Simulation summary

According to AM05, Ba3MgO4 in P63/mmc, No. 194 (remark: doubtful: the cell and its end members may not have kept one structure) has a ΔE_mix vs. P63/mmc BaO and P63/mmc MgO of 300.2 meV atom⁻¹.